Computed values

* Mg2Zn3SeS4 (space group I-4m2): DFT-HSE06 calculated min. direct gap 3.47 eV, ρ 3.46 g/cm³, E_compound − E_competing phases 37 meV per atom
* BPSi₂ (space group R3m, #160): DFT-r2SCAN calculated electronic band gap 0.00 eV
* hexagonal GaInO₃ (space group P6₃/mmc, #194): full matrix elements in PBEsol, on HSE06's bands μe from full e–ph matrix elements 360 cm2/V·s
* BiAl(BO3)2 (space group R-3): r2SCAN0 formation energy -2.49 eV/atom
* B₄GdV (space group Pbam, #55): DFT-r2SCAN (remark: the magnetic order is undecided) net magnetization 1.15 μB/atom
* GeIn₂Sr₃ (space group Cmcm, #63): DFT-r2SCAN λ × mean-squared phonon energy from r2SCAN (SOC correction included, if any) 31 meV², logarithmic average phonon frequency ω_log in r2SCAN, including any spin-orbit correction 8.5 meV
* SrCoF5 (space group P21/c): DFT-r2SCAN shear elastic modulus 28 GPa, Young's modulus 73 GPa
* Pb2OF2 (space group P42/nmc): r2SCAN with independent particles and HSE06's gap Abbe number Vd 20.5, polarization-dependent absorption edge shift 0.20 eV, independent-particle electronic dielectric constant 4.00, photovoltaic efficiency limit for an absorber thickness of 500 nm 0.0 %, absorption coefficient at 589 nm 0.00 per μm
* Ta3B2 (space group P4/mbm): the Boltzmann equation for a metal (on r2SCAN's electron-phonon coupling, with PBEsol's spin-orbit correction) electron MFP at 300 K (r²SCAN, incl. SOC correction if any) 16.9 nm, ρph(300 K) from r2SCAN with any SOC correction 9.81 micro-ohm cm, 300 K resistivity of 8-nm-wide square nanowires from r2SCAN, corrected for spin-orbit interaction where applicable 20.5 micro-ohm cm, Drude relaxation time at 300 K 23.8 fs, maximum-to-minimum directional resistivity ratio from r2SCAN with any spin-orbit coupling correction 1.77, ρph(300 K) along the best-conducting direction (r2SCAN, SOC-corrected where applicable) 6.98 micro-ohm cm
* Cu₂S₅Sr₂Zr (space group C2/m, #12): derived from AMSET without the carriers' screening of phonons (r2SCAN's bands fitted to HSE06's, with spin-orbit coupling), and from the phonons' Boltzmann equation (r2SCAN) figure of merit zT at 900 K and optimal hole doping, with κl scaled from its 300 K value 0.65
* Bi₄GeSe₇ (space group P3̄m1, #164): r2SCAN+rVV10 net magnetization 0.00 μB/atom
* D03 NbTi₃: DFT-PBEsol net magnetization 0.00 μB/atom
* Sr2Pd3Tl5 (space group Cmc21): r2SCAN, intrinsic part, bands filled at 300 K r²SCAN intrinsic SHC for a spin current polarized along its flow direction 303 ħ/e S/cm, spin Hall conductivity (r2SCAN) 202 ħ/e S/cm
* CdNa₂S₄Sn (space group I4̄, #82): HSEsol calculated electronic band gap 3.00 eV
* Mg2CdTeS2 (space group Cmc21): r2SCAN+rVV10 shear elastic modulus 17 GPa, Young's modulus 46 GPa
* tin monotelluride (SnTe) (space group Pnma, #62): HSE06, on the structure from r2SCAN+rVV10, of the electrons alone, at long wavelengths birefringence Δn calculated with HSE06 0.667, refractive index n (HSE06) 4.393 [observed: SnTe (Fm-3m): refractive index = 6.5]
* Sr3ZnAl4 (space group P63mc), spin-orbit: if heavy: DFT-r2SCAN ρph(300 K) along the best-conducting direction (r2SCAN, SOC-corrected where applicable) 37.97 micro-ohm cm, maximum-to-minimum directional resistivity ratio from r2SCAN with any spin-orbit coupling correction 1.50, Ziman resistivity ρe-ph at T = 77 K (r²SCAN plus SOC correction, if any) 6.61 micro-ohm cm, relative increase in electron-phonon resistivity with temperature at 300 K in r²SCAN (spin-orbit correction included, if any) 0.365 % per K, Drude relaxation time at 300 K (r2SCAN, with any spin-orbit correction) 11.4 fs, bare plasma frequency from the r2SCAN functional, after any correction for spin-orbit effects 3.18 eV
* (011) Rh₂Sc₇Se₂ surface (space group Imm2, #44): DFT-r2SCAN γ_surf 0.92 J/m²
* Ga₂SiTe (space group I4̄2d, #122): an optimally tuned hybrid with spin-orbit coupling calculated electronic band gap 1.25 eV
* (110) OSc₃Sn surface (space group P4/mbm, #127): DFT-r2SCAN γ_surf 1.16 J/m²
* AsCdGaS (space group R3m, #160): HSE06+D3 net magnetization 0.00 μB/atom
* B₂Nb₃ (space group P4/mbm, #127): phonons alone in r2SCAN, at 300 K electron MFP at 300 K (r²SCAN, incl. SOC correction if any) 17.5 nm, ρph(300 K) 8.96 micro-ohm cm [observed: resistivity = 45 μΩ cm (300 K)]
* C₃HfNb₂ (space group P3̄m1, #164): DFT-r2SCAN ρ 9.53 g/cm³, E_compound − E_competing phases -3 meV per atom, total density of states (TDOS) at EF 0.25 per eV per atom
* rock-salt SrO (space group Fm-3m): HSE06 with independent particles Abbe number νd calculated with HSE06 bands 37.7, independent-particle optical dielectric constant from the HSE06 band structure 3.23, HSE06 absorption coefficient at 193 nm 23.50 per μm [observed: electronic permittivity = 3.46 (rocksalt)]